[r²SCAN on HSE06 geometries] α-alumina (R-3c, #167), Cu–La defect pair (Cu_i–La_Al), charge 0, spin 1/2, about C1 symmetry, nucleus: O with 4 Al at 1.87 to 2.09 Å, 3.32 Å from the atom with the most spin (remark: this charge is never the stable one): quadrupole coupling eQVzz/h of ¹⁷O = 1.61 MHz, net spin on the atom (in its Voronoi cell) = 0.024 electrons
[r²SCAN on HSE06 geometries] quartz-type germanium dioxide, Si–F defect pair (Si_Ge–F_O), charge 0, spin 1/2, about C1 symmetry, nucleus: O with 1 Si at 1.62 Å and 1 Ge at 1.75 Å, 3.49 Å from the atom with the most spin (remark: this charge is never the stable one): quadrupole coupling eQVzz/h of ¹⁷O = -6.51 MHz, net spin on the atom (in its Voronoi cell) = 0.009 electrons
[r²SCAN on HSE06 geometries] m-zirconia, Zr-site Pd, charge +2, spin 1, about C1 symmetry, nucleus: O with 1 Pd at 1.99 Å and 2 Zr at 2.33 to 2.45 Å, with the most spin (remark: a lower, rearranged state exists): quadrupole coupling eQVzz/h of ¹⁷O = -9.09 MHz, net spin on the atom (in its Voronoi cell) = 0.772 electrons
[r²SCAN on HSE06 geometries] o-hafnium oxide (Pca21, #29), Hf-site Ta, charge -2, spin 1/2, about C1 symmetry, nucleus: O with 3 Hf at 2.05 to 2.49 Å and 1 Ta at 2.10 Å, 2.1 Å from the atom with the most spin (remark: this charge is never the stable one; the electron may be partly the host's own): quadrupole coupling eQVzz/h of ¹⁷O = -1.33 MHz, net spin on the atom (in its Voronoi cell) = 0.054 electrons